Relaxed structures from a DFT study of Rh(acac) adsorbed on Rh(100)

They can include metastable forms and reference structures, such as a clean host or a free molecule. Learned potentials proposed many of the starting structures, and made any amorphous part.

A slab (C5H7O2Rh81), relaxed in rev-vdW-DF2 with the first 48 atoms held:
95
Lattice="10.7803 0 0 0 10.7803 0 0 0 25" pbc="T T F"
Rh 0 0 6
Rh 2.695 0 6
Rh 5.39 0 6
Rh 8.085 0 6
Rh 0 2.695 6
Rh 2.695 2.695 6
Rh 5.39 2.695 6
Rh 8.085 2.695 6
Rh 0 5.39 6
Rh 2.695 5.39 6
Rh 5.39 5.39 6
Rh 8.085 5.39 6
Rh 0 8.085 6
Rh 2.695 8.085 6
Rh 5.39 8.085 6
Rh 8.085 8.085 6
Rh 1.347 1.347 7.906
Rh 4.043 1.347 7.906
Rh 6.738 1.347 7.906
Rh 9.433 1.347 7.906
Rh 1.347 4.043 7.906
Rh 4.043 4.043 7.906
Rh 6.738 4.043 7.906
Rh 9.433 4.043 7.906
Rh 1.347 6.738 7.906
Rh 4.043 6.738 7.906
Rh 6.738 6.738 7.906
Rh 9.433 6.738 7.906
Rh 1.347 9.433 7.906
Rh 4.043 9.433 7.906
Rh 6.738 9.433 7.906
Rh 9.433 9.433 7.906
Rh 0 0 9.811
Rh 2.695 0 9.811
Rh 5.39 0 9.811
Rh 8.085 0 9.811
Rh 0 2.695 9.811
Rh 2.695 2.695 9.811
Rh 5.39 2.695 9.811
Rh 8.085 2.695 9.811
Rh 0 5.39 9.811
Rh 2.695 5.39 9.811
Rh 5.39 5.39 9.811
Rh 8.085 5.39 9.811
Rh 0 8.085 9.811
Rh 2.695 8.085 9.811
Rh 5.39 8.085 9.811
Rh 8.085 8.085 9.811
Rh 1.349 1.337 11.732
Rh 4.049 1.34 11.744
Rh 6.733 1.347 11.746
Rh 9.424 1.343 11.724
Rh 1.349 4.044 11.716
Rh 6.742 4.041 11.724
Rh 9.432 4.035 11.715
Rh 4.042 4.051 11.716
Rh 6.748 6.735 11.72
Rh 9.455 6.717 11.691
Rh 1.371 6.753 11.748
Rh 4.042 6.757 11.745
Rh 1.343 9.434 11.745
Rh 6.733 9.441 11.748
Rh 9.428 9.427 11.722
Rh 4.034 9.443 11.758
Rh 10.732 0.012 13.545
Rh 2.672 2.717 13.534
Rh 8.099 2.692 13.547
Rh 10.775 2.699 13.546
Rh 0.002 5.377 13.548
Rh 5.393 5.399 13.54
Rh 8.102 5.392 13.543
Rh 10.751 8.058 13.539
Rh 5.387 2.75 13.555
Rh 2.695 5.371 13.553
Rh 8.135 8.042 13.608
Rh 2.704 8.075 13.637
Rh 5.423 8.057 13.578
Rh 8.088 10.777 13.608
Rh 2.635 0.042 13.673
Rh 5.3 0.116 13.737
Rh 6.73 9.411 15.215
O 3.028 8.558 15.595
C 3.305 0.189 15.733
H 4.76 2.51 15.768
C 2.523 9.758 15.779
C 4.776 0.314 15.892
H 0.487 9.057 15.976
H 2.765 1.08 16.083
C 5.241 1.69 16.349
H 6.332 1.777 16.28
H 0.695 0.023 16.365
C 1.159 9.808 16.428
O 5.447 10.099 16.512
H 4.947 1.837 17.405
H 1.28 9.544 17.494

A slab (C5H7O2Rh81), relaxed in rev-vdW-DF2 with the first 48 atoms held:
95
Lattice="10.7803 0 0 0 10.7803 0 0 0 25" pbc="T T F"
Rh 0 0 6
Rh 2.695 0 6
Rh 5.39 0 6
Rh 8.085 0 6
Rh 0 2.695 6
Rh 2.695 2.695 6
Rh 5.39 2.695 6
Rh 8.085 2.695 6
Rh 0 5.39 6
Rh 2.695 5.39 6
Rh 5.39 5.39 6
Rh 8.085 5.39 6
Rh 0 8.085 6
Rh 2.695 8.085 6
Rh 5.39 8.085 6
Rh 8.085 8.085 6
Rh 1.347 1.347 7.906
Rh 4.043 1.347 7.906
Rh 6.738 1.347 7.906
Rh 9.433 1.347 7.906
Rh 1.347 4.043 7.906
Rh 4.043 4.043 7.906
Rh 6.738 4.043 7.906
Rh 9.433 4.043 7.906
Rh 1.347 6.738 7.906
Rh 4.043 6.738 7.906
Rh 6.738 6.738 7.906
Rh 9.433 6.738 7.906
Rh 1.347 9.433 7.906
Rh 4.043 9.433 7.906
Rh 6.738 9.433 7.906
Rh 9.433 9.433 7.906
Rh 0 0 9.811
Rh 2.695 0 9.811
Rh 5.39 0 9.811
Rh 8.085 0 9.811
Rh 0 2.695 9.811
Rh 2.695 2.695 9.811
Rh 5.39 2.695 9.811
Rh 8.085 2.695 9.811
Rh 0 5.39 9.811
Rh 2.695 5.39 9.811
Rh 5.39 5.39 9.811
Rh 8.085 5.39 9.811
Rh 0 8.085 9.811
Rh 2.695 8.085 9.811
Rh 5.39 8.085 9.811
Rh 8.085 8.085 9.811
Rh 4.036 1.345 11.718
Rh 6.729 1.349 11.727
Rh 1.348 1.358 11.724
Rh 1.327 4.035 11.749
Rh 4.038 4.045 11.719
Rh 6.749 4.039 11.73
Rh 1.353 6.736 11.735
Rh 4.05 6.729 11.712
Rh 6.739 6.741 11.722
Rh 9.439 6.738 11.728
Rh 1.339 9.435 11.739
Rh 4.049 9.417 11.714
Rh 6.75 9.444 11.739
Rh 9.419 9.433 11.735
Rh 9.434 1.335 11.757
Rh 9.431 4.023 11.755
Rh 5.369 -0.001 13.535
Rh 2.712 2.698 13.544
Rh 5.361 2.706 13.538
Rh 8.084 5.429 13.548
Rh 5.383 8.073 13.547
Rh 2.748 0.017 13.562
Rh 8.044 2.8 13.629
Rh 0.002 5.405 13.561
Rh 2.707 5.391 13.552
Rh 5.39 5.391 13.551
Rh 0.012 8.063 13.617
Rh 2.717 8.059 13.616
Rh 8.09 8.071 13.554
Rh 0.005 10.737 13.595
Rh 8.027 10.728 13.623
Rh 0.016 2.699 13.666
O 8.035 1.476 15.241
H 10.065 0.324 15.344
Rh 1.438 9.466 15.265
C 10.39 1.416 15.456
C 9.135 2.161 15.592
C 0.767 1.43 16.335
O 1.392 0.34 16.537
H 1.025 3.572 16.522
H 7.907 3.658 16.503
H 9.645 4.055 16.519
C 8.916 3.243 16.62
C 1.27 2.646 17.058
H 2.358 2.564 17.175
H 9.001 2.809 17.633
H 0.822 2.688 18.065

A slab (C5H7O2Rh81), relaxed in rev-vdW-DF2 with the first 48 atoms held:
95
Lattice="10.7803 0 0 0 10.7803 0 0 0 25" pbc="T T F"
Rh 0 0 6
Rh 2.695 0 6
Rh 5.39 0 6
Rh 8.085 0 6
Rh 0 2.695 6
Rh 2.695 2.695 6
Rh 5.39 2.695 6
Rh 8.085 2.695 6
Rh 0 5.39 6
Rh 2.695 5.39 6
Rh 5.39 5.39 6
Rh 8.085 5.39 6
Rh 0 8.085 6
Rh 2.695 8.085 6
Rh 5.39 8.085 6
Rh 8.085 8.085 6
Rh 1.347 1.347 7.906
Rh 4.043 1.347 7.906
Rh 6.738 1.347 7.906
Rh 9.433 1.347 7.906
Rh 1.347 4.043 7.906
Rh 4.043 4.043 7.906
Rh 6.738 4.043 7.906
Rh 9.433 4.043 7.906
Rh 1.347 6.738 7.906
Rh 4.043 6.738 7.906
Rh 6.738 6.738 7.906
Rh 9.433 6.738 7.906
Rh 1.347 9.433 7.906
Rh 4.043 9.433 7.906
Rh 6.738 9.433 7.906
Rh 9.433 9.433 7.906
Rh 0 0 9.811
Rh 2.695 0 9.811
Rh 5.39 0 9.811
Rh 8.085 0 9.811
Rh 0 2.695 9.811
Rh 2.695 2.695 9.811
Rh 5.39 2.695 9.811
Rh 8.085 2.695 9.811
Rh 0 5.39 9.811
Rh 2.695 5.39 9.811
Rh 5.39 5.39 9.811
Rh 8.085 5.39 9.811
Rh 0 8.085 9.811
Rh 2.695 8.085 9.811
Rh 5.39 8.085 9.811
Rh 8.085 8.085 9.811
Rh 1.342 1.343 11.727
Rh 4.048 1.335 11.746
Rh 6.74 1.341 11.741
Rh 9.43 1.35 11.718
Rh 1.346 4.044 11.715
Rh 4.043 4.046 11.716
Rh 6.744 4.046 11.719
Rh 9.434 4.039 11.715
Rh 1.358 6.744 11.733
Rh 9.44 6.721 11.697
Rh 6.73 6.756 11.747
Rh 1.351 9.422 11.746
Rh 9.428 9.431 11.718
Rh 4.054 6.746 11.752
Rh 4.047 9.43 11.751
Rh 6.729 9.436 11.761
Rh 10.751 0.011 13.544
Rh 2.677 2.707 13.539
Rh 5.396 2.734 13.541
Rh 8.099 2.698 13.545
Rh 10.778 2.698 13.548
Rh 2.685 5.358 13.542
Rh 5.394 5.375 13.543
Rh 8.101 5.391 13.545
Rh 10.778 5.385 13.549
Rh 10.729 8.072 13.538
Rh 8.124 0.027 13.602
Rh 8.128 8.042 13.607
Rh 2.58 8.068 13.645
Rh 2.68 10.778 13.598
Rh 5.31 0.107 13.736
Rh 5.447 8.065 13.678
Rh 6.839 9.504 15.233
O 3.927 7.999 15.279
C 3.272 10.351 15.594
C 3.03 8.904 15.665
C 4.638 0.133 15.849
H 3.902 2.19 15.857
H 2.482 0.142 16.111
H 5.647 2.013 16.265
C 4.649 1.56 16.373
H 1.763 7.354 16.476
O 5.52 10.13 16.517
H 1.086 9.011 16.6
C 2.005 8.41 16.656
H 4.404 1.542 17.451
H 2.425 8.51 17.673

A slab (C5H7O2Rh81), relaxed in rev-vdW-DF2 with the first 48 atoms held:
95
Lattice="10.7803 0 0 0 10.7803 0 0 0 25" pbc="T T F"
Rh 0 0 6
Rh 2.695 0 6
Rh 5.39 0 6
Rh 8.085 0 6
Rh 0 2.695 6
Rh 2.695 2.695 6
Rh 5.39 2.695 6
Rh 8.085 2.695 6
Rh 0 5.39 6
Rh 2.695 5.39 6
Rh 5.39 5.39 6
Rh 8.085 5.39 6
Rh 0 8.085 6
Rh 2.695 8.085 6
Rh 5.39 8.085 6
Rh 8.085 8.085 6
Rh 1.347 1.347 7.906
Rh 4.043 1.347 7.906
Rh 6.738 1.347 7.906
Rh 9.433 1.347 7.906
Rh 1.347 4.043 7.906
Rh 4.043 4.043 7.906
Rh 6.738 4.043 7.906
Rh 9.433 4.043 7.906
Rh 1.347 6.738 7.906
Rh 4.043 6.738 7.906
Rh 6.738 6.738 7.906
Rh 9.433 6.738 7.906
Rh 1.347 9.433 7.906
Rh 4.043 9.433 7.906
Rh 6.738 9.433 7.906
Rh 9.433 9.433 7.906
Rh 0 0 9.811
Rh 2.695 0 9.811
Rh 5.39 0 9.811
Rh 8.085 0 9.811
Rh 0 2.695 9.811
Rh 2.695 2.695 9.811
Rh 5.39 2.695 9.811
Rh 8.085 2.695 9.811
Rh 0 5.39 9.811
Rh 2.695 5.39 9.811
Rh 5.39 5.39 9.811
Rh 8.085 5.39 9.811
Rh 0 8.085 9.811
Rh 2.695 8.085 9.811
Rh 5.39 8.085 9.811
Rh 8.085 8.085 9.811
Rh 1.357 1.334 11.747
Rh 4.054 1.341 11.731
Rh 6.731 1.334 11.746
Rh 9.435 1.354 11.731
Rh 1.337 4.047 11.726
Rh 4.038 4.035 11.723
Rh 6.739 4.034 11.723
Rh 9.428 4.048 11.714
Rh 4.043 6.741 11.726
Rh 6.739 6.742 11.715
Rh 9.441 6.737 11.72
Rh 1.338 9.428 11.723
Rh 6.724 9.438 11.75
Rh 9.427 9.439 11.723
Rh 1.363 6.755 11.751
Rh 4.045 9.436 11.757
Rh 5.393 2.714 13.545
Rh 2.706 5.384 13.55
Rh 5.397 5.376 13.535
Rh 8.109 8.081 13.542
Rh 10.761 8.091 13.548
Rh 2.668 0.003 13.599
Rh 10.759 0.006 13.611
Rh 2.71 2.734 13.567
Rh 8.094 2.706 13.55
Rh 10.764 2.71 13.623
Rh 8.082 5.394 13.55
Rh 10.77 5.383 13.55
Rh 2.681 8.034 13.621
Rh 5.448 8.039 13.584
Rh 8.097 10.778 13.558
Rh 5.403 0.009 13.731
O 3.194 9.434 15.207
Rh 1.368 1.388 15.26
H 5.135 7.46 15.543
C 4.491 9.599 15.525
C 5.006 0.135 15.86
H 6.034 0.136 16.245
C 5.153 8.402 16.166
C 4.234 1.261 16.351
O 2.973 1.254 16.519
H 6.026 2.485 16.52
H 6.184 8.609 16.472
H 4.471 3.382 16.558
C 4.985 2.461 16.869
H 4.548 8.123 17.05
H 4.975 2.433 17.972

A slab (C5H7O2Rh81), relaxed in rev-vdW-DF2 with the first 48 atoms held:
95
Lattice="10.7803 0 0 0 10.7803 0 0 0 25" pbc="T T F"
Rh 0 0 6
Rh 2.695 0 6
Rh 5.39 0 6
Rh 8.085 0 6
Rh 0 2.695 6
Rh 2.695 2.695 6
Rh 5.39 2.695 6
Rh 8.085 2.695 6
Rh 0 5.39 6
Rh 2.695 5.39 6
Rh 5.39 5.39 6
Rh 8.085 5.39 6
Rh 0 8.085 6
Rh 2.695 8.085 6
Rh 5.39 8.085 6
Rh 8.085 8.085 6
Rh 1.347 1.347 7.906
Rh 4.043 1.347 7.906
Rh 6.738 1.347 7.906
Rh 9.433 1.347 7.906
Rh 1.347 4.043 7.906
Rh 4.043 4.043 7.906
Rh 6.738 4.043 7.906
Rh 9.433 4.043 7.906
Rh 1.347 6.738 7.906
Rh 4.043 6.738 7.906
Rh 6.738 6.738 7.906
Rh 9.433 6.738 7.906
Rh 1.347 9.433 7.906
Rh 4.043 9.433 7.906
Rh 6.738 9.433 7.906
Rh 9.433 9.433 7.906
Rh 0 0 9.811
Rh 2.695 0 9.811
Rh 5.39 0 9.811
Rh 8.085 0 9.811
Rh 0 2.695 9.811
Rh 2.695 2.695 9.811
Rh 5.39 2.695 9.811
Rh 8.085 2.695 9.811
Rh 0 5.39 9.811
Rh 2.695 5.39 9.811
Rh 5.39 5.39 9.811
Rh 8.085 5.39 9.811
Rh 0 8.085 9.811
Rh 2.695 8.085 9.811
Rh 5.39 8.085 9.811
Rh 8.085 8.085 9.811
Rh 9.452 1.335 11.719
Rh 1.355 1.352 11.735
Rh 6.739 1.35 11.73
Rh 6.726 4.04 11.729
Rh 1.333 4.052 11.742
Rh 4.033 4.052 11.734
Rh 1.35 6.743 11.719
Rh 4.042 6.748 11.727
Rh 6.739 6.736 11.725
Rh 9.444 6.733 11.728
Rh 1.353 9.434 11.728
Rh 4.051 9.447 11.734
Rh 6.732 9.435 11.726
Rh 9.431 9.435 11.735
Rh 4.053 1.353 11.753
Rh 9.416 4.026 11.753
Rh 5.383 5.429 13.543
Rh 8.082 8.066 13.54
Rh 0.034 10.776 13.546
Rh 8.078 2.639 13.592
Rh 0.003 2.703 13.616
Rh 2.679 2.701 13.553
Rh 5.362 2.746 13.617
Rh 2.681 5.41 13.552
Rh 8.062 5.425 13.577
Rh 10.769 5.384 13.643
Rh 0.013 8.072 13.553
Rh 2.704 8.095 13.553
Rh 5.385 8.1 13.555
Rh 8.117 10.679 13.586
Rh 2.709 10.778 13.562
Rh 5.441 0.08 13.674
O 7.709 1.126 15.171
Rh 9.297 4.03 15.269
C 6.38 0.996 15.491
C 5.703 2.3 15.693
H 4.677 2.203 16.073
C 6.374 3.476 16.248
H 5.832 5.552 16.327
H 6.592 9.75 16.251
O 7.627 3.61 16.432
H 4.439 4.441 16.547
C 6.11 10.698 16.529
H 5.031 10.531 16.654
C 5.503 4.595 16.767
H 6.527 0.254 17.498
H 5.649 4.676 17.858

A slab (C5H7O2Rh81), relaxed in rev-vdW-DF2 with the first 48 atoms held:
95
Lattice="10.7803 0 0 0 10.7803 0 0 0 25" pbc="T T F"
Rh 0 0 6
Rh 2.695 0 6
Rh 5.39 0 6
Rh 8.085 0 6
Rh 0 2.695 6
Rh 2.695 2.695 6
Rh 5.39 2.695 6
Rh 8.085 2.695 6
Rh 0 5.39 6
Rh 2.695 5.39 6
Rh 5.39 5.39 6
Rh 8.085 5.39 6
Rh 0 8.085 6
Rh 2.695 8.085 6
Rh 5.39 8.085 6
Rh 8.085 8.085 6
Rh 1.347 1.347 7.906
Rh 4.043 1.347 7.906
Rh 6.738 1.347 7.906
Rh 9.433 1.347 7.906
Rh 1.347 4.043 7.906
Rh 4.043 4.043 7.906
Rh 6.738 4.043 7.906
Rh 9.433 4.043 7.906
Rh 1.347 6.738 7.906
Rh 4.043 6.738 7.906
Rh 6.738 6.738 7.906
Rh 9.433 6.738 7.906
Rh 1.347 9.433 7.906
Rh 4.043 9.433 7.906
Rh 6.738 9.433 7.906
Rh 9.433 9.433 7.906
Rh 0 0 9.811
Rh 2.695 0 9.811
Rh 5.39 0 9.811
Rh 8.085 0 9.811
Rh 0 2.695 9.811
Rh 2.695 2.695 9.811
Rh 5.39 2.695 9.811
Rh 8.085 2.695 9.811
Rh 0 5.39 9.811
Rh 2.695 5.39 9.811
Rh 5.39 5.39 9.811
Rh 8.085 5.39 9.811
Rh 0 8.085 9.811
Rh 2.695 8.085 9.811
Rh 5.39 8.085 9.811
Rh 8.085 8.085 9.811
Rh 1.358 1.339 11.725
Rh 4.047 1.338 11.748
Rh 9.426 1.366 11.741
Rh 1.353 4.033 11.719
Rh 4.058 4.029 11.742
Rh 6.739 4.05 11.735
Rh 9.423 4.031 11.735
Rh 1.335 6.722 11.688
Rh 4.035 6.736 11.725
Rh 9.431 6.737 11.71
Rh 6.729 6.756 11.725
Rh 1.353 9.421 11.72
Rh 4.045 9.441 11.75
Rh 9.439 9.441 11.721
Rh 6.732 9.451 11.748
Rh 6.728 1.343 11.761
Rh 0.028 -0.001 13.54
Rh 2.688 2.692 13.544
Rh 0.009 5.391 13.543
Rh 2.677 5.392 13.539
Rh 5.387 5.438 13.549
Rh 8.106 5.428 13.539
Rh 0 8.07 13.539
Rh 8.088 8.078 13.539
Rh 0.027 2.695 13.552
Rh 8.123 2.735 13.628
Rh 2.645 8.03 13.614
Rh 5.387 8.083 13.594
Rh 2.669 10.771 13.601
Rh 8.149 10.763 13.562
Rh 5.384 2.764 13.673
Rh 5.511 0.072 13.771
Rh 4.012 9.419 15.216
O 7.581 2.908 15.567
H 8.073 0.535 15.653
C 5.428 1.786 15.707
C 6.259 2.978 15.69
H 6.087 5.132 15.818
C 5.882 0.405 15.93
H 4.402 1.937 16.056
C 7.306 0.069 16.312
H 7.429 9.759 16.345
C 5.747 4.226 16.369
H 4.653 4.241 16.452
O 4.988 10.408 16.585
H 7.521 0.481 17.316
H 6.191 4.292 17.378
